When a neutral missing Ba atom (v_Ba) in BaHfAs2 (space group No. 194) (32-site supercell) is calculated with r2SCAN+D3(BJ)+SOC, the electronic density of states near the Fermi level (within about 0.4 eV) is 0.240 states/eV per atom.

We ran r²SCAN on NdPdSb2 (space group P4/nmm) and found that its electronic density of states near the Fermi level (within about 0.4 eV) is 0.899 states/eV per atom, its spin polarization near the Fermi level is 37.48 % and its maximum atom-resolved spin moment is 2.896 μB.

When a substitutional Ag impurity at the Ru site (Ag_Ru) (site 2 of 3) in Ru5Ni3 (space group No. 187) (dopant: Ag, 5%) is calculated with SCAN, the electronic density of states near the Fermi level (within about 0.4 eV) is 1.166 states/eV per atom.

We ran SCAN+rVV10 on a neutral Mo-on-Ru antisite in Mo5RuIrAl (space group Pmm2) (32-atom cell) and found that its electronic density of states near the Fermi level (within about 0.4 eV) is 0.617 states/eV per atom.

We ran GGA-PBEsol on a neutral Ir antisite on the Zn site (Ir_Zn) in ZnIr2Sn2 (space group No. 164) (30-site supercell) and found that its electronic density of states near the Fermi level (within about 0.4 eV) is 0.461 states/eV per atom.

We ran r²SCAN on a substitutional Pb impurity at the In site (Pb_In) in Ba3Pd7In2 (space group No. 12) (1 out of 6) and found that its electronic density of states near the Fermi level (within about 0.4 eV) is 0.407 states/eV per atom.

We ran r²SCAN on Sc2TeSe (space group P-6m2) and found that its electronic density of states near the Fermi level (within about 0.4 eV) is 0.706 states/eV per atom.

When GaAl6P3As4 (space group No. 2) is calculated with HSE, the electronic density of states near the Fermi level (within about 0.4 eV) is 0.297 states/eV per atom.

We ran GGA-PBEsol on a substitutional W impurity at the vanadium site (W_V) in VRh (space group No. 123) (1 out of 16) and found that its electronic density of states near the Fermi level (within about 0.4 eV) is 1.044 states/eV per atom.

When a substitutional Li impurity at the Cu site (Li_Cu) in SrNiCuGa (space group No. 160) (1 out of 8) is calculated with HSE, the electronic density of states near the Fermi level (within about 0.4 eV) is 0.448 states/eV per atom.

When ordered Ge1.5Si3.5C (space group No. 156) is calculated with DFT-LDA, the electronic density of states near the Fermi level (within about 0.4 eV) is 0.103 states/eV per atom.

When a neutral missing Se atom (v_Se) (next to 3 Ca and 3 La) in Ca3La5Se8 (space group No. 166) (32-site supercell) is calculated with vdW-DF-cx, the electronic density of states near the Fermi level (within about 0.4 eV) is 0.511 states/eV per atom.

We ran GGA-PBEsol on W3MoCrN5 (space group P3m1) and found that its electronic density of states near the Fermi level (within about 0.4 eV) is 0.617 states/eV per atom.

When TaPtS2Se2 (space group No. 156) is calculated with r²SCAN, the electronic density of states near the Fermi level (within about 0.4 eV) is 0.291 states/eV per atom.

We ran GGA-PBEsol on Ag2PbTe3 (space group No. 8) and found that its electronic density of states near the Fermi level (within about 0.4 eV) is 0.481 states/eV per atom.

When Ta2NbCo2Cu (space group No. 139) is calculated with BEEF-vdW, the electronic density of states near the Fermi level (within about 0.4 eV) is 1.031 states/eV per atom.

When SrAg8Ga4 (space group No. 2) is calculated with HSE, the electronic density of states near the Fermi level (within about 0.4 eV) is 0.261 states/eV per atom.

When a neutral Rh antisite on the Lu site (Rh_Lu) (8-fold site) in Lu5Rh3 (space group No. 193) (32-site supercell) is calculated with r2SCAN+SOC, the electronic density of states near the Fermi level (within about 0.4 eV) is 0.567 states/eV per atom.

When BaAuSn (space group No. 44) is calculated with TM, the electronic density of states near the Fermi level (within about 0.4 eV) is 0.410 states/eV per atom.

We ran BEEF-vdW on Ir2Ni8Zn (space group No. 12) and found that its electronic density of states near the Fermi level (within about 0.4 eV) is 1.528 states/eV per atom.

We ran GGA-PBEsol on a neutral missing Pd atom (v_Pd) in HfPd4In3 (space group No. 139) (32-site supercell) and found that its electronic density of states near the Fermi level (within about 0.4 eV) is 0.340 states/eV per atom.

We ran GGA-PBEsol on Sb substituting for Ir in Y2Ir2O7 (space group Fd-3m) (1 in 8) and found that its electronic density of states near the Fermi level (within about 0.4 eV) is 0.372 states/eV per atom.

When a neutral Te vacancy (next to 1 Ga and 5 In) in In5Ga3Te8 (space group I4/mmm) (32-atom cell) is calculated with r²SCAN, the electronic density of states near the Fermi level (within about 0.4 eV) is 0.392 states/eV per atom.

We ran r²SCAN on TaMn3 (space group No. 156) (remark: not the ground state; doubtful) and found that its electronic density of states near the Fermi level (within about 0.4 eV) is 0.862 states/eV per atom, its spin polarization near the Fermi level is 16.69 % and its maximum atom-resolved spin moment is 3.636 μB.